Calculated properties

ZrAu2AsP [Pm] / r²SCAN+rVV10 / magnetization M: 0.00 μ_B/atom
La2SiO4 [P1] / r2SCAN / computed bandgap: 1.39 eV
copper gallium silicide CuGaSi2 [Cmmm] / r2SCAN / volume per atom: 17.0 Å³ per atom
cesium copper antimonide Cs4CuSb3 [P21] / HSE06 / computed bandgap: 0.92 eV